Within hybrid DFT (HSE06), Fe_{Ga}–Liᵢ in gallium nitride (GaN) (+1 charge state, S = 5/2, symmetry close to Cs) is found to have a combined contribution of all iron atoms to the net spin magnetisation of 4.14 electrons, a combined contribution of all gallium atoms to the net spin magnetisation of 0.10 electrons, a combined contribution of all lithium atoms to the net spin magnetisation of 0.01 electrons and a combined contribution of all nitrogen atoms to the net spin magnetisation of 0.75 electrons.
Within hybrid DFT (HSE06), Fe_{Si} in zinc-blende SiGe (F4̄3m, #216) (ordered alloy, charge state 0, S = 2, approximate C3v symmetry) is found to have a combined contribution of all iron atoms to the net spin magnetisation of 3.73 electrons, a combined contribution of all germanium atoms to the net spin magnetisation of 0.13 electrons and a combined contribution of all silicon atoms to the net spin magnetisation of 0.13 electrons.
Fe_{La} in hexagonal lanthanum oxide (P3̄m1, #164) (defect charge +1, total spin 3, approximate point group Cs) was studied in hybrid DFT (HSE06), where its combined contribution of all iron atoms to the net spin magnetisation equals 4.19 electrons, its combined contribution of all lanthanum atoms to the net spin magnetisation equals 0.02 electrons and its combined contribution of all oxygen atoms to the net spin magnetisation equals 1.79 electrons.